First-principles data

r2SCAN+rVV10 predicts that CH2N4O (#92) has an EFG tensor eigenvalue V_zz for C of 1.62 ×10²¹ V/m², an EFG asymmetry (C) of 0.49, an EFG tensor eigenvalue V_zz for H of 2.51 ×10²¹ V/m², an EFG asymmetry (H) of 0.19, an unsigned quadrupole coupling constant (QCC) of H of 0.173 MHz and a max. NQR freq. (H) of 0.138 MHz.

r2SCAN+rVV10 gives YCuTe2 (P-421m) an EFG tensor eigenvalue V_zz for Y of -4.45 ×10²¹ V/m², an EFG asymmetry (Y) of 0.43, an EFG tensor eigenvalue V_zz for Cu of 1.61 ×10²¹ V/m², an EFG asymmetry (Cu) of 0.00, an unsigned quadrupole coupling constant (QCC) of Cu of 8.57 MHz and a max. NQR freq. (Cu) of 4.28 MHz.

r2SCAN predicts that MgAg3 (P63/mmc) has an EFG tensor eigenvalue V_zz for Mg of -0.08 ×10²¹ V/m², an EFG asymmetry (Mg) of 0.00, an unsigned quadrupole coupling constant (QCC) of Mg of 0.403 MHz, a max. NQR freq. (Mg) of 0.121 MHz, an EFG tensor eigenvalue V_zz for Ag of 1.56 ×10²¹ V/m² and an EFG asymmetry (Ag) of 0.88.

r2SCAN+rVV10 gives RbK3Zn4Cl12 (R32) an EFG tensor eigenvalue V_zz for Rb of 0.46 ×10²¹ V/m², an EFG asymmetry (Rb) of 0.00, an unsigned quadrupole coupling constant (QCC) of Rb of 1.48 MHz, a max. NQR freq. (Rb) of 0.739 MHz, an EFG tensor eigenvalue V_zz for K of 0.23 ×10²¹ V/m² and an EFG asymmetry (K) of 0.95.

r2SCAN gives LiTa2SbO8 (Cmmm) an EFG tensor eigenvalue V_zz for Li of 0.016 ×10²¹ V/m², an EFG asymmetry (Li) of 0.54, an unsigned quadrupole coupling constant (QCC) of Li of 0.016 MHz, a max. NQR freq. (Li) of 0.008 MHz, an EFG tensor eigenvalue V_zz for Ta of 26.4 ×10²¹ V/m² and an EFG asymmetry (Ta) of 0.88.

r2SCAN gives Rb2Zn(H2P2O7)2·2H2O (#2) an EFG tensor eigenvalue V_zz for Rb of -3.33 ×10²¹ V/m², an EFG asymmetry (Rb) of 0.26, an unsigned quadrupole coupling constant (QCC) of Rb of 10.8 MHz, a max. NQR freq. (Rb) of 5.44 MHz, an EFG tensor eigenvalue V_zz for Zn of -0.62 ×10²¹ V/m² and an EFG asymmetry (Zn) of 0.93.

r2SCAN+rVV10 predicts that CeAg2Br8 (#12) has an EFG tensor eigenvalue V_zz for Ag of 9.89 ×10²¹ V/m², an EFG asymmetry (Ag) of 0.33, an EFG tensor eigenvalue V_zz for Ce of -6.92 ×10²¹ V/m² and an EFG asymmetry (Ce) of 0.58.

r2SCAN+rVV10 predicts that Ga2HfBr4Cl2 (#12) has an EFG tensor eigenvalue V_zz for Cl of 6.97 ×10²¹ V/m², an EFG asymmetry (Cl) of 0.24, an unsigned quadrupole coupling constant (QCC) of Cl of 13.8 MHz and a max. NQR freq. (Cl) of 6.95 MHz.

r2SCAN gives Pd5SbP (#123) an EFG tensor eigenvalue V_zz for Sb of 5.18 ×10²¹ V/m², an EFG asymmetry (Sb) of 0.00, an unsigned quadrupole coupling constant (QCC) of Sb of 68.0 MHz, a max. NQR freq. (Sb) of 20.4 MHz, an EFG tensor eigenvalue V_zz for P of 0.69 ×10²¹ V/m² and an EFG asymmetry (P) of 0.00.

r2SCAN predicts that Ti11Rh4Zn9 (#65) has an EFG tensor eigenvalue V_zz for Rh of -9.37 ×10²¹ V/m² and an EFG asymmetry (Rh) of 0.77.

r2SCAN+U gives Ca3MgFe2(CO3)6 (#2) an EFG tensor eigenvalue V_zz for Mg of -0.22 ×10²¹ V/m², an EFG asymmetry (Mg) of 0.36, an unsigned quadrupole coupling constant (QCC) of Mg of 1.05 MHz, a max. NQR freq. (Mg) of 0.309 MHz, an EFG tensor eigenvalue V_zz for Fe of 19.1 ×10²¹ V/m² and an EFG asymmetry (Fe) of 0.14.

r2SCAN predicts that Sr4IrAu (P4/mmm) has an EFG tensor eigenvalue V_zz for Sr of -1.67 ×10²¹ V/m², an EFG asymmetry (Sr) of 0.84, an unsigned quadrupole coupling constant (QCC) of Sr of 12.3 MHz and a max. NQR freq. (Sr) of 1.94 MHz.

r2SCAN+rVV10 gives MgRhF6 (C2/m) an EFG tensor eigenvalue V_zz for Mg of -1.37 ×10²¹ V/m², an EFG asymmetry (Mg) of 0.48, an unsigned quadrupole coupling constant (QCC) of Mg of 6.59 MHz, a max. NQR freq. (Mg) of 1.90 MHz, an EFG tensor eigenvalue V_zz for Rh of -23.9 ×10²¹ V/m² and an EFG asymmetry (Rh) of 0.03.

r2SCAN+rVV10 predicts that Rb2AgSbCl6 (#14) has an EFG tensor eigenvalue V_zz for Rb of 1.62 ×10²¹ V/m², an EFG asymmetry (Rb) of 0.48, an unsigned quadrupole coupling constant (QCC) of Rb of 5.22 MHz, a max. NQR freq. (Rb) of 2.71 MHz, an EFG tensor eigenvalue V_zz for Ag of -0.62 ×10²¹ V/m² and an EFG asymmetry (Ag) of 0.11.

r2SCAN+rVV10 gives CsK2TaPo4 (#121) an EFG tensor eigenvalue V_zz for Cs of -7.56 ×10²¹ V/m², an EFG asymmetry (Cs) of 0.00, an unsigned quadrupole coupling constant (QCC) of Cs of 0.627 MHz, a max. NQR freq. (Cs) of 0.134 MHz, an EFG tensor eigenvalue V_zz for K of -2.00 ×10²¹ V/m² and an EFG asymmetry (K) of 0.28.

r2SCAN predicts that Pd9Pt2Sb (#123) has an EFG tensor eigenvalue V_zz for Sb of -3.55 ×10²¹ V/m², an EFG asymmetry (Sb) of 0.00, an unsigned quadrupole coupling constant (QCC) of Sb of 46.6 MHz and a max. NQR freq. (Sb) of 14.0 MHz.

r2SCAN+rVV10 predicts that KCuHgBr4 (#11) has an EFG tensor eigenvalue V_zz for K of 0.59 ×10²¹ V/m², an EFG asymmetry (K) of 0.71, an unsigned quadrupole coupling constant (QCC) of K of 0.856 MHz, a max. NQR freq. (K) of 0.463 MHz, an EFG tensor eigenvalue V_zz for Cu of 7.05 ×10²¹ V/m² and an EFG asymmetry (Cu) of 0.36.

r2SCAN+rVV10 gives CuGaZrTe3 (#11) an EFG tensor eigenvalue V_zz for Cu of 1.65 ×10²¹ V/m², an EFG asymmetry (Cu) of 0.31, an unsigned quadrupole coupling constant (QCC) of Cu of 8.76 MHz, a max. NQR freq. (Cu) of 4.45 MHz, an EFG tensor eigenvalue V_zz for Ga of -2.26 ×10²¹ V/m² and an EFG asymmetry (Ga) of 0.62.

r2SCAN gives La2Ag4In5 (#71) an EFG tensor eigenvalue V_zz for La of 4.97 ×10²¹ V/m², an EFG asymmetry (La) of 0.27, an unsigned quadrupole coupling constant (QCC) of La of 24.8 MHz, a max. NQR freq. (La) of 5.27 MHz, an EFG tensor eigenvalue V_zz for Ag of -5.08 ×10²¹ V/m² and an EFG asymmetry (Ag) of 0.27.

r2SCAN predicts that Ca4SiBi (C2/c) has an EFG tensor eigenvalue V_zz for Si of 4.84 ×10²¹ V/m², an EFG asymmetry (Si) of 0.19, an EFG tensor eigenvalue V_zz for Bi of 20.0 ×10²¹ V/m², an EFG asymmetry (Bi) of 0.42, an unsigned quadrupole coupling constant (QCC) of Bi of 204 MHz and a max. NQR freq. (Bi) of 33.5 MHz.

r2SCAN gives Ba2CaF8 (#12) an EFG tensor eigenvalue V_zz for Ba of -10.2 ×10²¹ V/m², an EFG asymmetry (Ba) of 1, an unsigned quadrupole coupling constant (QCC) of Ba of 58.2 MHz, a max. NQR freq. (Ba) of 33.5 MHz, an EFG tensor eigenvalue V_zz for Ca of -3.57 ×10²¹ V/m² and an EFG asymmetry (Ca) of 0.32.

r2SCAN gives Ba12MgAg5 (#71) an EFG tensor eigenvalue V_zz for Mg of -0.12 ×10²¹ V/m², an EFG asymmetry (Mg) of 0.38, an unsigned quadrupole coupling constant (QCC) of Mg of 0.586 MHz and a max. NQR freq. (Mg) of 0.171 MHz.

r2SCAN gives YNi2Sn (P63/mmc) an EFG tensor eigenvalue V_zz for Y of -3.86 ×10²¹ V/m², an EFG asymmetry (Y) of 0.00, an EFG tensor eigenvalue V_zz for Ni of -1.65 ×10²¹ V/m², an EFG asymmetry (Ni) of 0.00, an unsigned quadrupole coupling constant (QCC) of Ni of 6.48 MHz and a max. NQR freq. (Ni) of 3.24 MHz.

r2SCAN predicts that Y2TaRu5Si2 (P4/mbm) has an EFG tensor eigenvalue V_zz for Y of 9.46 ×10²¹ V/m², an EFG asymmetry (Y) of 0.59, an EFG tensor eigenvalue V_zz for Ta of -3.11 ×10²¹ V/m², an EFG asymmetry (Ta) of 0.00, an unsigned quadrupole coupling constant (QCC) of Ta of 238 MHz and a max. NQR freq. (Ta) of 51.1 MHz.